Calculations on the recoil ejection of HfF from the surface of reconstructed m-HfO2(001) (initially bare) with 0.9 per nm² of O→2 F substitutions (kick along the outward normal to the group HfF as a whole with ligands that it shared with its neighbours, which has 6 Hf-O and 1 F-Hf bonds to the surface and whose Hf lies 1.42 Å below the highest atom, 1.06 nm² cell at 0 K, one trajectory after a recoil of 23.85 eV, the departing fragment being the kicked atoms with any ligands that hung on them, less any that have broken away) with r2SCAN molecular dynamics yield a restoring (binding) force on the ejecting fragment at 100.01 fs of 5.86 eV/Å, a restoring (binding) force on the ejecting fragment at 122.41 fs of -0.89 eV/Å, a restoring (binding) force on the ejecting fragment at 149.62 fs of 2.73 eV/Å, a restoring (binding) force on the ejecting fragment at 179.3 fs of 1.54 eV/Å, a restoring (binding) force on the ejecting fragment at 211.15 fs of 2.69 eV/Å and a restoring (binding) force on the ejecting fragment at 259.93 fs of -0.18 eV/Å.